Computed values

Q: What does MS1 give for Co5MoTi6 in C2/m, #12 (remark: doubtful: the cells may be in different spin or electronic states, so their differences needn't come from the stated change)?
A: The density of states N(E) averaged over approximately E_F ± 0.4 eV is 0.968 states/eV per atom.